Calculated properties

a mean-field microkinetic model on rev-vdW-DF2 (worse than guessing on published processes) predicts that thermal ALD of Ni on Ni(111) from Ni(EtCp)2, then H2O2 (doses: 10 Pa for 2 s then 100 Pa for 10 s, with 5 s purges) (remark: this model missed its lab check; may miss an oxide, with no Hubbard U; the model has no sink for the precursor's carbon, so any that stays limits growth; no sign that the precursor is stable; rests on which adsorbates are assumed to crowd each other; the precursor may go on decomposing, so the real window may end far lower; the film may be impure) has an upper edge of the ALD window within the scanned range of 50 to 400 °C of 400 °C.